Computed values

KxNa1−xNbO3 (x = 0.5)/PbTixGe1−xO3 (x = 0.75) heterojunction grown on PbTi0.75Ge0.25O3(001) by a dielectric-dependent hybrid+SOC (remark: this method failed a lab check: barrier for electrons) -> conduction-band edge of the second layer above that of the first layer 0.422 eV
a-Zn0.9Zr0.1O1.1 on a GaN substrate by DFT (r2SCAN) (remark: a learned potential made the glass) -> density of the insulating layer 5.505 g/cm^3, gate dielectric optical permittivity ε_opt 4.251
crystalline Mo3AlC4 deposited on a-Al2O3, with 2 interfacial O atoms per nm² by DFT (r2SCAN) (remark: a learned potential made the glass) -> Φm of the separated electrode 4.820 eV, unrelaxed work of separation 2.261 J m-2
Pm-3m SrZrO3(100) on F-43m BN(100) by r2SCAN+rVV10 -> work of separation (WoS) 2.95 J m-2, minimum atom–atom distance between film and substrate 1.39 angstrom, interface dipole -1.88 eV
ZrSi2(001)/Al4CO4(010) interface by r2SCAN+rVV10 with HSE06 band edges (remark: this method failed a lab check: a barrier's change between two metals on one substrate) -> electron Schottky barrier 1.54 eV, hole Schottky barrier 3.67 eV
SiO2(amorphous)/HfO2(largely crystalline) with a layer of 75% Ce–25% Ga mixed oxide by r2SCAN with HSE06's opening (remark: a learned potential made the glass) -> calculated slab bandgap 2.706 eV
Sc3Si5/4H-SiC(000-1) contact by DFT (r2SCAN) -> interface energy 1.32 J m-2
LaOCl(001) on an Ag(100) substrate by r2SCAN+rVV10 (remark: this method missed its lab check) -> bulk-crystal DC dielectric constant of the film material in the thickness direction 10.5, surface-normal component of the film material's bulk electronic dielectric tensor 3.95
Rb2PtS2(011) on a Sr2NBr(0001) substrate by r2SCAN+rVV10 -> work of separation (WoS) 0.20 J m-2, minimum atom–atom distance between film and substrate 3.37 angstrom, interface dipole -1.01 eV
film of MgGeP2(110) on PtO2(010) by r2SCAN+rVV10 with HSE06 band edges -> valence-band edge of the film above that of the substrate 0.62 eV, conduction-band edge of the film above that of the substrate 0.59 eV
P6/mmm YSi2(11-20) on I4/m Ga2Te5(100) by r2SCAN+rVV10 -> minimum atom–atom distance between film and substrate 2.62 angstrom, interface dipole -1.79 eV
P-3m1 NiTe2(0001) on Pnma ZrGe(110) by r2SCAN+rVV10 -> work of separation (WoS) 1.17 J m-2, minimum atom–atom distance between film and substrate 2.73 angstrom, contact potential across the interface 0.66 eV
Pm-3m NdZn(110) on P-3m1 Rb2PtC2(10-10) by r2SCAN+rVV10 with HSE06 band edges (remark: this method failed a lab check: a barrier's change between two metals on one substrate; 4f levels left out) -> electron Schottky barrier 0.07 eV, hole Schottky barrier 1.42 eV
CuZn(110)/Hf-terminated HfB2(0001) (aluminium diboride structure) stack by r2SCAN+rVV10 -> interfacial cleavage energy 3.92 J m-2, Wad (capped at 2γ_metal) 3.23 J m-2, contact angle θ 0 degrees, interlayer distance at the interface 2.38 angstrom
InxAl1−xP (x = 0.375)/GaAs1−xPx (x = 0.375) heterojunction grown on GaAs(001) by HSE06+SOC -> conduction-band edge of the second layer above that of the first layer 0.151 eV, valence-band edge of the first layer above that of the second layer -0.687 eV, calculated bandgap of the first layer 2.141 eV, calculated bandgap of the second layer 1.605 eV
CoGe(110)/InSiTe3(0001) interface by r2SCAN+rVV10 with HSE06 band edges (remark: this method failed a lab check: a barrier's change between two metals on one substrate) -> electron Schottky barrier 0.05 eV, hole Schottky barrier 0.83 eV
ML ZrSe2 supported on RhTe2 by r2SCAN+rVV10 -> unrelaxed work of separation W_sep 0.316 J m-2, equilibrium interlayer distance deq 3.243 angstrom, contact work function 5.188 eV, VL shift on addition of the two-dimensional layer 0.006 eV
Rh(111)/CaF2(110) (fluorite structure) stack by r2SCAN+rVV10 with HSE06 band edges -> electron Schottky barrier 4.65 eV
R32 Ni3Se2(10-11) on P-4m2 Ga2AsP(100) [zincblende (110)] by r2SCAN+rVV10 -> minimum atom–atom distance between film and substrate 2.23 angstrom, interface dipole -0.21 eV
Ti3AlC2/InAs(100) contact by DFT (r2SCAN) -> interface energy -0.99 J m-2
IrSb deposited on a-HfO2 by r2SCAN with HSE06 band edges (remark: a learned potential made the glass; doubtful) -> hole Schottky barrier 3.094 eV
Gd2BiO2(103)/BaGeO3(001) interface by r2SCAN+rVV10 with HSE06 band edges (remark: this method failed a lab check: a barrier's change between two metals on one substrate; 4f levels left out) -> electron Schottky barrier 0.06 eV, hole Schottky barrier 5.44 eV
Ti2AlC(0001) on a HfB12(111) substrate by r2SCAN+rVV10 -> work of separation (WoS) 8.44 J m-2, minimum atom–atom distance between film and substrate 2.37 angstrom, contact potential across the interface -1.28 eV
V2AlC(0001) on an YNi2(111) substrate by r2SCAN+rVV10 -> work of separation (WoS) 3.52 J m-2, minimum atom–atom distance between film and substrate 2.56 angstrom, contact potential across the interface 1.17 eV